Calculated properties

r²SCAN gives ZnSc3C (Imma) a spectral reflectance R(λ) at 450 nm of 49 %, a spectral reflectance R(λ) at 550 nm of 47 %, a spectral reflectance R(λ) at 633 nm of 41 % and a spectral reflectance R(λ) at 650 nm of 41 %.
r²SCAN predicts that AlInSr3Si2 (Imm2) has a spectral reflectance R(λ) at 450 nm of 44 %, a spectral reflectance R(λ) at 550 nm of 44 %, a spectral reflectance R(λ) at 633 nm of 39 % and a spectral reflectance R(λ) at 650 nm of 39 %.
r²SCAN predicts that RhNi5Sc6 (Cmmm) has a spectral reflectance R(λ) at 450 nm of 36 %, a spectral reflectance R(λ) at 550 nm of 33 %, a spectral reflectance R(λ) at 633 nm of 42 % and a spectral reflectance R(λ) at 650 nm of 45 %.
r²SCAN gives Mo5W4V4 (C2/m) a spectral reflectance R(λ) at 450 nm of 56 %, a spectral reflectance R(λ) at 550 nm of 57 %, a spectral reflectance R(λ) at 633 nm of 60 % and a spectral reflectance R(λ) at 650 nm of 60 %.
r2SCAN+rVV10 predicts that Bi2AgLa (P4/nmm) has a spectral reflectance R(λ) at 450 nm of 53 %, a spectral reflectance R(λ) at 550 nm of 52 %, a spectral reflectance R(λ) at 633 nm of 49 % and a spectral reflectance R(λ) at 650 nm of 48 %.
r²SCAN gives InMn2Hf3 (P4/mmm) a spectral reflectance R(λ) at 450 nm of 54 %, a spectral reflectance R(λ) at 550 nm of 54 %, a spectral reflectance R(λ) at 633 nm of 52 % and a spectral reflectance R(λ) at 650 nm of 52 %.
r²SCAN predicts that IrTmGe (Pnma) has a spectral reflectance R(λ) at 450 nm of 42 %, a spectral reflectance R(λ) at 550 nm of 42 %, a spectral reflectance R(λ) at 633 nm of 43 % and a spectral reflectance R(λ) at 650 nm of 44 %.
r²SCAN predicts that Ag2Pd (I4/mmm) has a spectral reflectance R(λ) at 450 nm of 52 %, a spectral reflectance R(λ) at 550 nm of 59 %, a spectral reflectance R(λ) at 633 nm of 59 % and a spectral reflectance R(λ) at 650 nm of 60 %.